With PBEsol, we obtain for CoAl<sub>2</sub> (No. 164) a net moment of 0.1 μB per atom.
With PBE+D3(BJ), we obtain for ordered Al<sub>0.25</sub>In<sub>0.25</sub>Ga<sub>0.5</sub>Sb (No. 115) (-0.5% isotropic strain within the (100) plane) a computed band gap of 0.0 eV.
With PET-OMat-S (machine-learned potential), we obtain for MnZnS<sub>2</sub> (No. 8) (-1.5% isotropic strain within the (010) plane) an energy relative to the unstrained cell of 3.259 meV/atom and a mean in-plane stress, positive in tension of -1.631 GPa.
With PBE, we obtain for BiVSi<sub>2</sub>S<sub>2</sub> (No. 99) a net moment of 0.2 μB per atom.
Calculations on Co<sub>2</sub>PCl (No. 160) (pressure: 4 GPa) with LDA yield a volume of 14 Å³ per atom.
With PBE, we obtain for InAlO<sub>3</sub> (No. 161) (+3% isotropic strain within the (0001) plane) a mean electron mass of 0.24 electron masses.
Calculations on Mg2SbTe2 (P63/mmc) with PBE+D3(BJ) yield an energy of formation of -0.3 eV per atom.
With PBE, we obtain for CaSbO3 (Pm-3m) (on the lattice of SrSbO3) a density of states within about 0.2 eV of the Fermi level of 0.144 states/eV per atom.